According to r²SCAN, La₂InSi (Amm2, orthorhombic) has an elastic constant C11 of 113 GPa, an elastic constant C12 of 44.1 GPa, an elastic constant C13 of 37.4 GPa, an elastic constant C22 of 94.3 GPa, an elastic constant C23 of 35.0 GPa and an elastic constant C33 of 73.0 GPa. According to r2SCAN+rVV10, La5AsP4 (Immm) has an elastic constant C44 of 35.6 GPa, an elastic constant C55 of 73.2 GPa and an elastic constant C66 of 35.7 GPa. According to r2SCAN+rVV10, Ba6NiPd2 (C2/m) has an elastic constant C11 of 17.4 GPa, an elastic constant C12 of 11.2 GPa, an elastic constant C13 of 10.6 GPa, an elastic constant C22 of 29.5 GPa, an elastic constant C23 of 8.1 GPa and an elastic constant C33 of 22.6 GPa. At the r2SCAN+U level, K₂VO(P₂O₇) (P4bm, tetragonal) shows an elastic constant C11 of 174 GPa, an elastic constant C12 of 67.4 GPa, an elastic constant C13 of 22.8 GPa, an elastic constant C33 of 47.5 GPa, an elastic constant C44 of 19.0 GPa and an elastic constant C66 of 62.3 GPa. According to r²SCAN, Mg₂Ag₃In (P-3m1, trigonal) has an elastic constant C11 of 139 GPa, an elastic constant C12 of 52.8 GPa, an elastic constant C13 of 39.1 GPa, an elastic constant C33 of 151 GPa, an elastic constant C44 of 25.8 GPa and an elastic constant C14 of -22.5 GPa. At the r2SCAN+rVV10 level, KTiPSe5 (C2/m) shows an elastic constant C46 of -0.2 GPa. At the r²SCAN level, half-Heusler HfIrBi (F-43m) shows an elastic constant C11 of 236 GPa, an elastic constant C12 of 108 GPa and an elastic constant C44 of 61.7 GPa. According to r²SCAN, ZrCuGa2 (P4/mmm) has an elastic constant C11 of 194 GPa, an elastic constant C12 of 86.9 GPa, an elastic constant C13 of 79.6 GPa, an elastic constant C33 of 217 GPa, an elastic constant C44 of 84.9 GPa and an elastic constant C66 of 74.9 GPa.